First-principles data

Task: estimate the TASK result for interstitial oxygen near the interface between amorphous HfO2 and the underlying amorphous In2O3 (at a depth of 5.0 Å in amorphous In2O3 from interface 2, bonded to 2 In + 1 O for q = +2 and to 3 In for q = -2) (remark: one site in one model; a metastable level in HSE06; the glass itself may hold the carrier; includes a wider rearrangement of the stack; not converged with the cell's size; the same calculation in HSE06 missed its lab check).
Answer: ε(-1/-2) − E_VBM, a-In2O3 1.12 eV